DFT results

amorphous In-Ga-Zn-O (In:Ga:Zn = 1:3:6), Zn atom (neighbours O at 1.96, 2.00 and 2.12 Å; H at 1.57 Å; nearest metal Zn at 2.73 Å; 1.57 Å from the defect) at an O vacancy holding two H (charge 0; as two H on metals; the missing O was bonded to 1 Ga and 3 Zn; nearest metals Zn at 2.0 Å, Zn at 2.1 Å, Ga at 2.6 Å, Zn at 2.8 Å and Zn at 3.3 Å) by r2SCAN ΔSCF (remark: not checked against measurements; a learned potential made the glass) → core-electron binding energy shift ΔCEBE of Zn 2p from the Zn mean in the defect-free film 0.76 eV
rock salt-type AlN:Cr (4.17% of cations), stress-free, Al₄₆Cr₂N₄₈ SQS supercell, one configuration by HSE06 on r2SCAN+rVV10 geometries (remark: this method missed its lab check) → calculated energy band gap (counting any defect levels) 4.63 eV
otherwise H-covered Si(001)-2×1, band of the bend of GeH bonded to two Si (mixed with the bend of H bonded to Ge and Si; the higher in wavenumber of 2 such; one mode per cell) at the reacting site after the step Cl* + H* → HCl(g) (with both atoms from the first of two neighbouring top atoms that aren't dimerised (SiH-Cl and GeH-H); each site atom also has an outer H), 2.4 nm² cell by r2SCAN+rVV10 (remark: the product may have lower forms) → ν̃_harm 568 cm⁻¹, harmonic frequency of the deuterated isotopologue (D replacing H) 403 cm⁻¹
dissociative electron ionisation of isolated MoCl(CO)₄ (products: MoCl(CO)₃, CO⁺, 2 e⁻) by B2GP-PLYP-D3(BJ)//ωB97X-D3(BJ) (remark: not checked against measurements) → thermochemical reaction threshold ΔE(0 K) 15.11 eV
Ruddlesden-Popper Sr₂TiO₄ with 2 Sr replaced by Ca per 4 formula units, stress-free Cm structure, most stable atomic arrangement found by DFT-PBEsol (remark: not checked against measurements; its symmetry isn't settled) → min. optical phonon freq. at Γ (28 atoms/cell, no NAC) 28 cm⁻¹, highest long-wavelength optical phonon frequency (28-atom cell, no longitudinal-transverse splitting) 814 cm⁻¹
amorphous TiO₂ with 4.1 OH per 100 Å² of surface, reaction O-H* + Mo(MeCp)(CO)2(NO) → O-Mo(CO)2(NO)* + MeCpH (Mo(MeCp)(CO)2(NO) = dicarbonyl(methylcyclopentadienyl)(nitrosyl)molybdenum), A = 1.46 nm² per cell by rev-vdW-DF2//r2SCAN+rVV10 (remark: r2SCAN+rVV10 missed its lab check on barriers; one patch of a glass that a learned potential made) → reaction barrier from the adsorbed state 1.03 eV, TS energy relative to separated reactants 0.23 eV
gas-phase reaction MoF3(OH)2 → MoF3(OH) + OH by PBE0-D3(BJ) → Mo-O bond length to the leaving ligand in the reactant 1.848 Å, total Wiberg-Mayer bond index to the leaving ligand 1.02, relaxed stretching force constant of the bond being broken 427 N/m, Σq_Bader over the atoms of the leaving ligand, reactant state -0.45 e, unrelaxed electronic dissociation energy 413 kJ/mol
the reaction Rh(acac)(cod)* → Rh(cod)* + acac* on Rh(111) precovered with 10.2 H per nm², 1.57 nm² cell, acac: acetylacetonate, cod: 1,5-cyclooctadiene by harmonic transition-state theory on RPBE//rev-vdW-DF2 (remark: DFT didn't follow the whole path; may be too fast, as any rise to the separated fragments isn't counted; the reactant is unbound in this method, so this means little) → log10 k_fwd (s⁻¹) at 200 °C 9.6, log10 k_fwd (s⁻¹) at 300 °C 10.3, log10 k_fwd (s⁻¹) at 400 °C 10.8
amorphous InGaZnO4, H atom (of a hydroxyl; nearest O at 0.970 and 2.23 Å; its O has Zn at 2.00 Å (which has 4 O), In at 2.17 Å (5 O)) at interstitial H (charge +1; as a hydroxyl; nearest metals Zn at 2.4 Å, Ga at 2.5 Å, In at 2.8 Å, In at 2.9 Å and Zn at 2.9 Å) by LAK on r2SCAN geometries (remark: such values missed their lab check, which had only other elements; a learned potential made the glass; includes a lasting rearrangement of the glass) → ²H NMR quadrupolar coupling parameter C_Q 0.285 MHz, η (EFG) 0.02
Si impurity at the bcc Mo Σ9 (114)[1-10] symmetric tilt GB, solute in place of Mo, solute density per area 1.19 nm⁻² by DFT (r2SCAN) → nearest-neighbour Si–Mo spacing (minimum) 2.54 Å, Bader-analysis charge state of the silicon solute (negative = electrons gained) -0.72 e, grain boundary expansion relative to the clean boundary, measured along the boundary normal -0.06 Å
K–I pair (neutral atoms, isolated), lowest-energy state found, with respect to the isolated atoms by scalar-relativistic r2SCAN (remark: not checked against measurements) → interatomic potential at 0.6 Å 1024.9 eV, interatomic potential at 0.7 Å 616.3 eV, interatomic potential at 0.8 Å 396.5 eV, interatomic potential at 0.9 Å 266.5 eV, interatomic potential at 1 Å 184.3 eV, interatomic potential at 1.1 Å 128.7 eV
(100) facet of HfF₄, reaction HfCl2* + F* + SiCl4(g) → HfCl3* + SiFCl3(g) at a top Hf atom (originally bonded to 6 F), surface area of 1.52 nm² per cell by HSE06-D3(BJ)//r2SCAN+rVV10 (remark: not checked against measurements; a state may be metastable) → reaction energy of the ligand's uptake 0.06 eV
oxygen vacancy near the a-HfO₂/a-InGa₃Zn₂O₈ interface, 5.5 Å into the amorphous HfO2 from interface 2, total charge +1, reaction: H in the O vacancy → the vacancy + H on a nearby anion by r2SCAN + transition-state theory with a kT/h prefactor (remark: one path at one site in one model; not checked against measurements) → common logarithm of the forward rate coefficient in s⁻¹, with zero-point correction, at 125 °C -14.9, common logarithm of the forward rate coefficient in s⁻¹, with zero-point correction, at 400 °C -3.3
unsupported 8-cation-layer (101) slab cleaved from ferroelectric o-HfO₂ (Pca21), ε_biaxial = +1.5%, 1 OH⁻(ads) on P+ and 1 H⁺(ads) on P− per cell of area 37 Å², polar axis ∥ [001] by one-shot HSE06 on r2SCAN+rVV10 orbitals and geometries (remark: not checked against measurements; sensitive to the arrangement of H; the k-mesh can miss a band edge) → electron affinity from the bulk CBM at the positive polar surface 2.28 eV, electron affinity (EA) based on the bulk conduction band edge, on the face with negative polarisation charge 0.64 eV
α-quartz SiO2 (P3221), As on Si's site next to B on Si's site, in its lowest form at each charge by DD-r2SCAN (remark: not checked against measurements) → charge-state +1 relaxation volume, Fermi level pinned to the valence band edge -21.4 Å3, relaxation volume ΔV_rel of the +1 charge state, Fermi energy at the conduction band edge -0.7 Å3
BuSH adsorbed on W(110), with half a layer of O in threefold hollows (2×1), non-dissociative adsorption, θ = 0.88 nm⁻² by vdW-DF2 (remark: not checked against measurements; at best metastable, as a reacted form is lower in r2SCAN+rVV10) → E_ads (negative for stable adsorption) -0.80 eV
amorphous In-Ga-Zn-O (In:Ga:Zn = 3:1:2), In atom (bonded to 6 O; 2.43 Å from the defect) at interstitial H (charge -1; as a hydroxyl; nearest metals In at 2.3 Å, In at 2.4 Å, In at 2.4 Å, In at 2.8 Å and In at 2.9 Å) by DFT (r2SCAN) (remark: such values missed their lab check, which had only other elements; a learned potential made the glass; it may ionize in a larger cell; metals trap two of the electrons, and in HSE06 such forms are almost never as stable as charge +1) → ¹¹⁵In NMR quadrupolar coupling parameter C_Q -221 MHz, η (EFG) 0.72
KIn4 (I4/mmm), r2SCAN structure by r2SCAN with spin–orbit coupling → ballistic conductance per unit area across the (001) plane 0.164 ×10¹⁵ S/m², ballistic conductance per unit area across the (100) plane 0.385 ×10¹⁵ S/m², ballistic conductance per unit area across the (110) plane 0.365 ×10¹⁵ S/m², ballistic conductance per unit area across the (101) plane 0.365 ×10¹⁵ S/m², ballistic conductance per unit area across the (111) plane 0.354 ×10¹⁵ S/m²
gaseous MoO2, name: molybdenum dioxide by ωB97M-V//ωB97X-D3(BJ) → cation relaxation energy (E_relaxed − E_neutral geometry) -0.17 eV, anion relaxation energy (E_relaxed − E_neutral geometry) -0.28 eV
Ga_Si defect 0.6 Å beneath the Ni-terminated (100) surface of δ-Ni₂Si, c > a > b cell setting by BEEF-vdW on rescaled rev-vdW-DF2 geometries (remark: the same calculation in rev-vdW-DF2 missed its lab check on pure metals) → segregation energy E_seg with respect to the same type of site at a depth of 3.5 Å (negative if this site is favoured) -0.18 eV
Sc–As pair (neutral atoms, isolated), lowest-energy state found, with respect to the isolated atoms by scalar-relativistic MP2 (remark: not checked against measurements) → interatomic potential at 2.2 Å -2.498 eV
O-Hf3 dangling bond near the amorphous-HfO₂/monolayer-MoS₂ heterointerface, 2.0 Å into the a-HfO₂ from interface 1 by HISS (remark: one site in one model; shallow levels aren't counted; the carrier is trapped on other atoms nearby) → energetically favoured charge state with the Fermi level at the valence-band maximum of single-layer MoS₂ 0.00 e, stable defect charge at EC − EF = 0 in 1L MoS₂ -1 e
unsupported 8-cation-layer (101) slab cleaved from ferroelectric o-ZrO₂ (Pca21), top and bottom surfaces each with 5 adsorbed H₂O per 37 Å² cell, polar direction c by r2SCAN+rVV10 (remark: not checked against measurements; it may have no barrier to the lower form; only metastable) → cation Bader charge averaged over cation layer 1 (layer 1 at the positive polar face) 2.71 e, cation Bader charge averaged over cation layer 2 (layer 1 at the positive polar face) 2.68 e, cation Bader charge averaged over cation layer 3 (layer 1 at the positive polar face) 2.69 e, cation Bader charge averaged over cation layer 4 (layer 1 at the positive polar face) 2.68 e, cation Bader charge averaged over cation layer 5 (layer 1 at the positive polar face) 2.69 e, cation Bader charge averaged over cation layer 6 (layer 1 at the positive polar face) 2.68 e
Zn at the coincidence interface of Cu(111) with Ta-terminated WC-type TaN(0001), substituting for Cu 1.1 Å from the interface plane, one solute atom per 0.66 nm², matched at 4:3 surface cells, rotated by 30°, TaN strained by -0.6% and -0.6% by DFT (r2SCAN) (remark: not checked against measurements; an idealized interface, with no sites tried inside the TaN) → energy of the segregated solute minus that of the solute on a substitutional site in bulk Cu -0.06 eV